Computed values

formula, space group, system, functional, remark, highest Γ-point phonon frequency [cm-1]
LaSc3S4, Pm-3m, +0.75% biaxial strain in the (001) plane, r2SCAN, without LO-TO splitting, 380
SnGeSe4, C2/m, -1.5% biaxial strain in the (100) plane, optB88-vdW, without LO-TO splitting, 247
C2H6Zn, "P21/c, no. 14", at a pressure of 1.5 GPa, HSE06+D3, without LO-TO splitting, 3141
stannite HgCu2SiTe4, "I-42m, no. 121", "(110) biaxial strain, ε = +2%", r2SCAN, without LO-TO splitting, 339
ordered Cs0.5Rb0.5Te, "Pmc21, no. 26", "(001) biaxial strain, ε = -2%", PBEsol, without LO-TO splitting, 164
AgAuSr2, "P4/mmm, no. 123", -, HISS, without LO-TO splitting, 120
MoV2TaO6, "R3, no. 146", at a pressure of 5 GPa, r2SCAN, doubtful; without LO-TO splitting, 706
NbLi5O5, "C2/m, no. 12", -, r2SCAN, without LO-TO splitting, 737
PbSnGe4, "Imm2, no. 44", -, vdW-DF-cx, without LO-TO splitting, 264
YAsTe, "P4/nmm, no. 129", keeping the ScAsTe lattice, PBEsol, without LO-TO splitting, 243
PtLaSbO6, "P312, no. 149", -, PBEsol, without LO-TO splitting, 665
NiPt, "R-3m, no. 166", -, MEAM (force field), without LO-TO splitting, 231
SnMoW, "I4/mmm, no. 139", "(001) biaxial strain, ε = -1%", r2SCAN, without LO-TO splitting, 256
AlGa3PAs3, "Amm2, no. 38", "(001) biaxial strain, ε = +0.75%", r2SCAN, without LO-TO splitting, 376
WSe3, "Pm-3m, no. 221", "(001) biaxial strain, ε = +2.4%", vdW-DF-cx, "doubtful: the k-mesh, or the interpolation on it, may be too coarse; without LO-TO splitting", 250
La2S3, P-3m1, -, r2SCAN, without LO-TO splitting, 265
corundum-type V2O3, R-3c, -, PET-OMat-S (machine-learned potential), without LO-TO splitting, 659
Zr2Pt2GaSb, I-42d, at 4 GPa, r2SCAN, without LO-TO splitting, 246
Cu4Ni, "I4/m, no. 87", "(001) biaxial strain, ε = +2.4%", r2SCAN, without LO-TO splitting, 237
ZrNi2Si2, I4/mmm, +1.2% biaxial strain in the (001) plane, PBEsol, without LO-TO splitting, 496
Al3CuTi2, "Cmmm, no. 65", -, PET-OMat-S (machine-learned potential), without LO-TO splitting, 347
RhAlMo2, "I4/mmm, no. 139", -, PBEsol, without LO-TO splitting, 333
SnLu4C2P, "P-6m2, no. 187", -, r2SCAN, without LO-TO splitting, 512
Al2Ga2In3P7, "I-4m2, no. 119", -, r2SCAN, without LO-TO splitting, 451
TiNb5, Cmmm, at 10 GPa, PBEsol, without LO-TO splitting, 242
LaNi2As2, I4/mmm, +0.75% biaxial strain in the (001) plane, HSE06, without LO-TO splitting, 231
YRa2SbO6, "Fm-3m, no. 225", -, PET-MAD-S 1.6 (machine-learned potential), without LO-TO splitting, 657
ZrPd2Au, I4/mmm, -, EAM (force field), without LO-TO splitting, 196
WMo2, Fmmm, -, PET-OMAD-S (machine-learned potential), without LO-TO splitting, 236
Ge7S2Se2Te3, "R-3m, no. 166", -, PET-OMat-S (machine-learned potential), without LO-TO splitting, 220
ordered Sn0.5Ge0.2Si0.3, "R3m, no. 160", at a pressure of 2 GPa, r2SCAN, without LO-TO splitting, 370
Ta2BaO6, "P-31m, no. 162", "(11-20) biaxial strain, ε_∥ = +3%, ε_⊥ = 0", PBEsol, without LO-TO splitting, 735